We ran harmonic transition-state theory on optB88-vdW//rev-vdW-DF2 on CH3OH* → CH3* + OH* on the Ru(0001) surface with 1.3 (Cp) nm⁻² preadsorbed (1.59 nm² cell) (remark: the same calculation in rev-vdW-DF2 missed its lab check on clean surfaces' barriers; a structure isn't fully relaxed; a lower path, on which other bonds change too, may exist) and found that its log10 of the forward rate constant in s⁻¹ (200 °C) is -0.1, its log10 of the forward rate constant in s⁻¹ (300 °C) is 2.5, its log10 of the forward rate constant in s⁻¹ (400 °C) is 4.3, its log10 of the backward rate constant in s⁻¹ (300 °C, per site at unit coverages) is -5.4 and its log10 of the reaction probability per collision from the gas (300 °C, if the layer doesn't block it) is -7.8.